{"formula": "AlGa2Sb3", "sg": "No. 1", "case": "cadmium dopant on a gallium site (CdGa) (site 2 of 4), 1 in 8", "xc": "PBE", "lattice constant a [Å]": 4.409, "lattice constant b [Å]": 7.632, "lattice constant c [Å]": 11.72, "mean distance from the doped site to its 4 nearest neighbours [Å]": 2.789, "change in volume per atom [%]": 1.112}
{"formula": "GST-124", "case": "two-dimensional structure", "xc": "PBEsol", "lattice constant a [Å]": 4.190, "height between the outermost atoms [Å]": 10.91}
{"formula": "Ba2Ag2PBi", "sg": "No. 187", "case": "cesium dopant on a barium site (CsBa), 25% Cs", "xc": "PBEsol", "lattice constant a [Å]": 4.646, "lattice constant c [Å]": 9.724, "mean distance from the doped site to its 12 nearest neighbours [Å]": 3.934, "change in volume per atom [%]": 5.755}
{"formula": "ZnCaCs2Br6", "sg": "No. 225", "xc": "PBE", "lattice constant a [Å]": 11.12, "density [g/cm³]": 4.104, "mean distance to the nearest neighbour [Å]": 2.940, "shortest distance between two atoms [Å]": 2.662}
{"formula": "Pb2HfTiO6", "sg": "Pmm2", "xc": "PBEsol", "lattice constant a [Å]": 4.013, "lattice constant b [Å]": 7.930, "lattice constant c [Å]": 4.213, "density [g/cm³]": 9.124, "mean distance to the nearest neighbour [Å]": 2.036, "mean distance from Hf to its 6 nearest neighbours [Å]": 2.076}
{"formula": "BiGaMg4", "sg": "No. 166", "case": "lead dopant on a bismuth site (PbBi), 14.3% Pb", "xc": "PBEsol", "lattice constant a [Å]": 4.670, "lattice constant c [Å]": 23.52, "mean distance from the doped site to its 8 nearest neighbours [Å]": 2.958, "change in volume per atom [%]": -0.297}
{"formula": "AlGa3P2As2", "sg": "No. 6", "case": "under +1.6% of biaxial strain in the (001) plane (on the ordered crystal's own axes)", "xc": "PBE", "lattice constant a [Å]": 5.703, "lattice constant b [Å]": 4.040, "lattice constant c [Å]": 7.899}
{"formula": "Nb5Ge3", "sg": "No. 140", "case": "bismuth dopant on a germanium site (BiGe) (9-fold site), 16.7% Bi", "xc": "PBE", "lattice constant a [Å]": 6.812, "lattice constant c [Å]": 12.19, "mean distance from the doped site to its 9 nearest neighbours [Å]": 2.832, "change in volume per atom [%]": 4.417}
{"formula": "dihafnium sulfide", "sg": "No. 194", "case": "bromine dopant on a sulfur site (BrS), 1 in 8", "xc": "PBE", "lattice constant a [Å]": 3.382, "lattice constant c [Å]": 11.98, "mean distance from the doped site to its 6 nearest neighbours [Å]": 2.758, "change in volume per atom [%]": 1.057}
{"formula": "hexagonal La2O3", "sg": "P-3m1", "case": "F substituting for O (6-fold site), under +1% of biaxial strain in the (0001) plane, 1 in 18", "xc": "PBE", "lattice constant a [Å]": 3.977, "lattice constant c [Å]": 6.115, "mean distance from the doped site to its 6 nearest neighbours [Å]": 2.851, "change in volume per atom [%]": 0.117}
{"formula": "Pb6S3SeTe2", "sg": "No. 10", "xc": "PBE", "lattice constant a [Å]": 7.642, "lattice constant b [Å]": 4.411, "lattice constant c [Å]": 10.81}
{"formula": "ScYSi2O7", "sg": "No. 5", "xc": "r2SCAN", "lattice constant a [Å]": 6.716, "lattice constant b [Å]": 8.679, "lattice constant c [Å]": 4.683}